Calculated properties

Calculations on isopropoxodimethylaluminium adsorbed on a full inhibitor layer of acetylacetone (enol) (bound by Hacac → C5H7O2* + ½ H2; 2.5 per nm²) on bare (0001) face of ruthenium (1.57 nm² supercell) with r2SCAN+rVV10 yield a shortest distance from the molecule's O to an inhibitor's H of 1.35 Å, a shortest distance from the molecule's Al to an inhibitor's O of 1.88 Å, a height of the precursor's Al above the undisturbed layer's top heavy atom of -1.6 Å and a net Bader charge of the adsorbed molecule of 0.10 e. With r2SCAN+rVV10, we obtain for tricarbonyl(trimethylenemethane)ruthenium adsorbed on a full inhibitor layer of hexanethiol (bound by HexSH → C6H13S* + ½ H2; 6.1 per nm²) on bare (111) face of copper (1.48 nm² supercell) a shortest distance from the molecule's O to an inhibitor's H of 2.71 Å, a height of the precursor's Ru above the undisturbed layer's top heavy atom of 4.0 Å and a net Bader charge of the adsorbed molecule of -0.01 e. With r2SCAN+rVV10, we obtain for Mo(CO)6 adsorbed on a full inhibitor layer of butylamine (bound by BuNH2 → C4H10N* + ½ H2; 6.1 per nm²), less one molecule per cell, on bare W(110) (1.48 nm² cell) (remark: it binds more strongly between the inhibitors) a shortest distance from the molecule's O to an inhibitor's H of 2.42 Å, a height of the precursor's Mo above the undisturbed layer's top heavy atom of 2.5 Å and a net Bader charge of the adsorbed molecule of -0.07 e. With r2SCAN+rVV10, we obtain for MoO2Cl2 adsorbed on a full inhibitor layer of butanethiol (bound by BuSH → C4H9S* + H*; 0.7 per nm²) on amorphous SiO₂ after drying, with exposed, strained Si and a free OH coverage of 1.4 per nm² (1.45 nm² supercell) (remark: one patch of a glass that a learned potential made; the slab has a lower form) a shortest distance from the molecule's O to an inhibitor's H of 2.19 Å, a height of the precursor's Mo above the undisturbed layer's top heavy atom of 0.1 Å and a net Bader charge of the adsorbed molecule of -0.03 e. With r2SCAN+rVV10, we obtain for tricarbonyl(cycloheptatriene)molybdenum adsorbed on a full inhibitor layer of butanal (bound by butanal → C4H7O* + ½ H2; 5.9 per nm²) on bare (110) face of molybdenum (1.54 nm² supercell) a shortest distance from the molecule's O to an inhibitor's H of 2.53 Å, a height of the precursor's Mo above the undisturbed layer's top heavy atom of 2.1 Å and a net Bader charge of the adsorbed molecule of -0.05 e.